Computed values

Cd7S4TeSe2 (Cm, #8) / PET-MAD-S 1.6 (machine-learned potential) / polycrystalline transverse sound velocity 1.705 km/s / Debye temperature from elastic wave velocities 189.4 K